{"formula": "C12H24Cl4CuN6O8S2", "sg": "P-1", "xc": "r2SCAN+rVV10", "mean atoms-in-molecules (AIM) basin volume for N [Å³]": 15.5, "mean atoms-in-molecules (AIM) basin volume for H [Å³]": 3.4, "mean atoms-in-molecules (AIM) basin volume for Cu [Å³]": 10.6, "mean atoms-in-molecules (AIM) basin volume for C [Å³]": 9.3, "mean atoms-in-molecules (AIM) basin volume for O [Å³]": 16.9, "mean atoms-in-molecules (AIM) basin volume for S [Å³]": 5.1}
{"formula": "ScZr₃C₂", "sg": "P3̄m1", "xc": "r2SCAN", "mean atoms-in-molecules (AIM) basin volume for Sc [Å³]": 12.2, "mean atoms-in-molecules (AIM) basin volume for Zr [Å³]": 20.7, "mean atoms-in-molecules (AIM) basin volume for C [Å³]": 15.7}
{"formula": "lead zirconate", "sg": "Amm2", "xc": "r2SCAN", "mean atoms-in-molecules (AIM) basin volume for Pb [Å³]": 21.7, "mean atoms-in-molecules (AIM) basin volume for Zr [Å³]": 10.1, "mean atoms-in-molecules (AIM) basin volume for O [Å³]": 13.9}
{"formula": "CsRb2AgF6", "sg": "P21/c", "xc": "r2SCAN", "mean atoms-in-molecules (AIM) basin volume for Cs [Å³]": 35.3, "mean atoms-in-molecules (AIM) basin volume for Rb [Å³]": 26.9, "mean atoms-in-molecules (AIM) basin volume for Ag [Å³]": 12.7, "mean atoms-in-molecules (AIM) basin volume for F [Å³]": 17.3}
{"formula": "MgAu4Zn2Ga", "sg": "R-3m", "xc": "r2SCAN", "mean atoms-in-molecules (AIM) basin volume for Mg [Å³]": 5.4, "mean atoms-in-molecules (AIM) basin volume for Au [Å³]": 22.1, "mean atoms-in-molecules (AIM) basin volume for Zn [Å³]": 12.1, "mean atoms-in-molecules (AIM) basin volume for Ga [Å³]": 12.6}
{"formula": "Mo₂O₂(PO₄)(P₂O₇)", "sg": "Cc", "xc": "r2SCAN+U", "mean atoms-in-molecules (AIM) basin volume for Mo [Å³]": 9.3, "mean atoms-in-molecules (AIM) basin volume for P [Å³]": 2.8, "mean atoms-in-molecules (AIM) basin volume for O [Å³]": 16.2}
{"formula": "KBa₂Os₃O₁₂", "sg": "R3̄m", "xc": "r2SCAN", "mean atoms-in-molecules (AIM) basin volume for K [Å³]": 16.6, "mean atoms-in-molecules (AIM) basin volume for Ba [Å³]": 24.8, "mean atoms-in-molecules (AIM) basin volume for Os [Å³]": 9.9, "mean atoms-in-molecules (AIM) basin volume for O [Å³]": 13.3}
{"formula": "TlAgHfSeS₂", "sg": "P2₁/m", "xc": "r2SCAN", "mean atoms-in-molecules (AIM) basin volume for Tl [Å³]": 29.7, "mean atoms-in-molecules (AIM) basin volume for Ag [Å³]": 18.3, "mean atoms-in-molecules (AIM) basin volume for Hf [Å³]": 12.6, "mean atoms-in-molecules (AIM) basin volume for Se [Å³]": 30.2, "mean atoms-in-molecules (AIM) basin volume for S [Å³]": 26.9}
{"formula": "AgIn₇", "sg": "Fm3̄m", "xc": "r2SCAN", "mean atoms-in-molecules (AIM) basin volume for Ag [Å³]": 23.5, "mean atoms-in-molecules (AIM) basin volume for In [Å³]": 25.2}
{"formula": "CsRbPo₅", "sg": "Cm", "xc": "r2SCAN+rVV10", "mean atoms-in-molecules (AIM) basin volume for Cs [Å³]": 38.9, "mean atoms-in-molecules (AIM) basin volume for Rb [Å³]": 30.9, "mean atoms-in-molecules (AIM) basin volume for Po [Å³]": 46.7}
{"formula": "LaRhSe3", "sg": "Pnma", "xc": "r2SCAN", "mean atoms-in-molecules (AIM) basin volume for La [Å³]": 20.9, "mean atoms-in-molecules (AIM) basin volume for Rh [Å³]": 15.8, "mean atoms-in-molecules (AIM) basin volume for Se [Å³]": 25.0}
{"formula": "NiThI", "sg": "C2/m", "xc": "r2SCAN+rVV10", "mean atoms-in-molecules (AIM) basin volume for Ni [Å³]": 17.1, "mean atoms-in-molecules (AIM) basin volume for Th [Å³]": 24.1, "mean atoms-in-molecules (AIM) basin volume for I [Å³]": 44.4}
{"formula": "magnesium sulfite", "sg": "P2₁/c", "xc": "r2SCAN", "mean atoms-in-molecules (AIM) basin volume for Mg [Å³]": 5.1, "mean atoms-in-molecules (AIM) basin volume for S [Å³]": 10.4, "mean atoms-in-molecules (AIM) basin volume for O [Å³]": 14.9}
{"formula": "Rb₂Th(AsO₄)₂", "sg": "P2₁/c", "xc": "r2SCAN", "mean atoms-in-molecules (AIM) basin volume for Rb [Å³]": 24.3, "mean atoms-in-molecules (AIM) basin volume for Th [Å³]": 17.5, "mean atoms-in-molecules (AIM) basin volume for As [Å³]": 7.8, "mean atoms-in-molecules (AIM) basin volume for O [Å³]": 15.9}
{"formula": "Hf₂PdCu₃Al₂", "sg": "P3m1", "xc": "r2SCAN", "mean atoms-in-molecules (AIM) basin volume for Hf [Å³]": 14.2, "mean atoms-in-molecules (AIM) basin volume for Pd [Å³]": 23.2, "mean atoms-in-molecules (AIM) basin volume for Cu [Å³]": 17.7, "mean atoms-in-molecules (AIM) basin volume for Al [Å³]": 9.6}
{"formula": "lanthanum tantalate", "sg": "P2/c", "xc": "r2SCAN", "mean atoms-in-molecules (AIM) basin volume for La [Å³]": 17.6, "mean atoms-in-molecules (AIM) basin volume for Ta [Å³]": 9.7, "mean atoms-in-molecules (AIM) basin volume for O [Å³]": 13.9}